DFT results

Calculations on Ge1 Ni6 O8 in Fm-3m with r²SCAN+U yield an average volume per atom of 9.7 Å3/atom.
With the study of doping limits (r²SCAN, against HSE06's band edges), we obtain for As1 Ga1 in Pnma a p-type pinning level E_pin − E_VBM of -0.79 eV and a depth of the n-type pinning level below the bottom of the conduction band of -0.47 eV.
Calculations on Si1 Tc3 in C2/m with DFT (PBEsol) yield an average volume per atom of 13.3 Å3/atom.
With r2SCAN meta-GGA, we obtain for In6 Mg1 N7 Ni21 in R-3 an average volume per atom of 11.2 Å3/atom.
Calculations on Ce1 Hf1 O4 in Fd-3m with r2SCAN meta-GGA yield a formation energy of -3.67 eV per atom.
With r²SCAN+rVV10, we obtain for WSi7Se8S7F in P1 (remark: the magnetic order is undecided) a net spin moment of 0.12 Bohr magnetons per atom.
Calculations on Al1 O6 V1 Y2 in P2_1/c with HSE06 hybrid DFT yield a computed E_g of 2.87 eV.
Calculations on Li1 N16 Ti8 Zn7 in P1 with r2SCAN meta-GGA yield an average volume per atom of 12.0 Å3/atom.
Calculations on YCdPSe in P3m1 with r²SCAN+rVV10 yield a shear modulus of elasticity of 25 GPa and a Young's modulus of elasticity of 67 GPa.
Calculations on Ba9 Sb2 Te6 in P-31m with r²SCAN+rVV10 yield a K_0 of 26 GPa.
With HSE06 hybrid DFT, we obtain for Br2 Ge3 I4 in Fdd2 a computed lowest direct bandgap of 2.84 eV.
With r2SCAN meta-GGA, we obtain for B4 Nb3 Re2 Ti1 in Amm2 a net spin moment of 0.00 Bohr magnetons per atom.
With r²SCAN+rVV10, we obtain for Ba2 Ge1 Sr2 Te2 in Fdd2 an average volume per atom of 36.7 Å3/atom.
With HSE06 hybrid DFT, we obtain for Cu2 N2 Se2 Th1 Zr1 in Pmma a computed lowest direct bandgap of 1.56 eV, a computed E_g (with SOC) of 1.46 eV, a mass density of 7.74 g/cc and a formation energy with respect to competing phases of 47 meV atom⁻¹.
Calculations on Al1 Ca1 Nd1 O4 in P4/nmm with HSE06 hybrid DFT yield a formation energy of -3.27 eV per atom.
Calculations on As1 Mo2 Re1 Te3 in P-1 with r2SCAN meta-GGA yield an average volume per atom of 25.3 Å3/atom.
Calculations on Be4 S5 Se1 Zn2 in Cm with r²SCAN+rVV10 yield a mass density of 3.44 g/cc and a cohesive energy of 4.17 eV per atom.
Calculations on TiWFe4Al2 in R3m with r2SCAN meta-GGA yield a shear modulus of elasticity of 103 GPa and a Young's modulus of elasticity of 254 GPa.
Calculations on Fe11 Ge12 Mn9 in P-62m with r2SCAN meta-GGA yield a formation energy of -0.09 eV per atom.
With optB86b-vdW, we obtain for Cl1 F24 Mo2 P1 in Fm-3m an average volume per atom of 17.1 Å3/atom.
Calculations on the (13-2) face of Co1 Pt1 in C2/m with r2SCAN meta-GGA yield a surface energy γ of 1.85 J m⁻².
Calculations on Ba3 Be2 Si2 in R-3m with rev-vdW-DF2 yield a net spin moment of 0.00 Bohr magnetons per atom.
Calculations on the (10-12) face of Ag1 Zn1 Zr1 in P6_3/mmc with r2SCAN meta-GGA yield a work function Φ of 4.02 eV.
With r2SCAN meta-GGA, we obtain for the (001) face of Ru3 Y5 in P4/mmm (remark: on the second side of (001), C next to Y, H to Ru and Y) a CH4 dissociation barrier starting from the gas-phase molecule at the r2SCAN level of 0.81 eV, a CH4 dissociated-state energy with the fragments next to each other (r2SCAN meta-GGA) of -0.67 eV and an E_TS for CH4 dissociation in r2SCAN of 0.81 eV.